DFT results

We ran r2SCAN on Ca2HfPt7P3 (space group I-4m2) and found that its avg. Bader charge (Ca) is 1.45 e, its avg. Bader charge (Hf) is 2.03 e, its avg. Bader charge (Pt) is -0.63 e and its avg. Bader charge (P) is -0.18 e.